DFT results

r²SCAN+rVV10//rev-vdW-DF2 gives HCHO adsorbed on Ru(0001) precovered with 1.9 (MeCp) per nm² (1.59 nm² cell) (remark: the same calculation in rev-vdW-DF2 missed its lab check on clean surfaces; the clean surface's cell may differ in width) an adsorption energy penalty vs. the clean surface (positive = weaker binding) of -0.10 eV.

optB88-vdW//rev-vdW-DF2 predicts that MoCp2Cl2 adsorbed on Mo(110) precovered with 1.7 (Cp) per nm² (1.75 nm² cell) (remark: the same calculation in rev-vdW-DF2 missed its lab check on clean surfaces; an adsorbed state may be short-lived; it may split as it lands) has an adsorption energy penalty vs. the clean surface (positive = weaker binding) of 0.58 eV.